Calculated properties

* reaction Ru(chd)(CO)3* + O* → Ru(chd)(CO)2* + CO2* on Ru(0001) precovered with 7.5 O per nm², 1.59 nm² cell, chd: 1,3-cyclohexadiene: harmonic transition-state theory on rev-vdW-DF2 (remark: this method missed its lab check on clean surfaces' barriers; the barrier may be too low, as DFT didn't follow the whole path; DFT didn't follow the whole path; may be too fast, as any rise to the separated fragments isn't counted) log10 k_fwd (s⁻¹ per site, unit coverages) at 200 °C -8.7, log10 k_fwd (s⁻¹ per site, unit coverages) at 300 °C -4.9, log10 k_fwd (s⁻¹ per site, unit coverages) at 400 °C -2.1
* F on O's site in amorphous InGaZnO4 of low density (5.24 g/cm³), mean over sites: HSE06 (relaxed in HSE06) (remark: a learned potential made the glass; not checked against measurements; some of its traps are shallow in r2SCAN, and may ionise in a larger cell) (1+/1-) defect level below the bottom of the conduction band -0.41 eV
* SiOCH, modeled as methylated amorphous SiO₂ with 2.8 Si-CH₃ and 1.4 OH per nm², reaction O-H* + CoCp2 → O-Co(C5H5)* + CpH (CoCp2 = bis(cyclopentadienyl)cobalt) at a full inhibitor layer of bis(dimethylamino)dimethylsilane (bound by SiMe2(NMe2)2 + H* → SiC4H12N* + C2H7N; 0.7 per nm²), 1.45 nm² cell: HSE06-D3(BJ)//r2SCAN+rVV10 (remark: not checked against measurements; its electronic state is in doubt; one patch of a glass that a learned potential made; the slab may have a lower form) E(separated products) − E(separated reactants) 1.29 eV
* HBr-dosed m-HfO₂(1̄11), initially clean, at an uptake of 3.1 HBr nm⁻², reaction HBr(g) → HBr(surface, split or whole), 1.31 nm² cell: r2SCAN+rVV10 (remark: not checked against measurements; a rebuilt layer, which a real surface needn't reach) average ΔE of reaction over the coverage range from zero to the present coverage -2.09 eV, mean energy of reaction for raising the coverage from 1.5 per nm² to this value -1.90 eV
* diamond cubic Si (Fd-3m), interstitial F next to interstitial O, charge +1, atom: F with 2 Si at 1.72 to 1.82 Å, part of the defect: PBEsol ΔSCF on r2SCAN geometries (remark: such values missed their lab check, which had only other elements; one k-point can split like atoms by about 0.3 eV) F 1s BE shift referenced to the F_i defect with charge +1 -0.01 eV
* the reaction MoO2F* → MoOF* + O* on Mo(111): harmonic transition-state theory on rev-vdW-DF2 (remark: this method missed its lab check on barriers) log10 k_f(200 °C) in s⁻¹ 2.9, log10 k_f(300 °C) in s⁻¹ 4.7, log10 k_f(400 °C) in s⁻¹ 6.0, log10 of the reverse rate constant in s⁻¹ at 300 °C, per site at unit coverages 8.0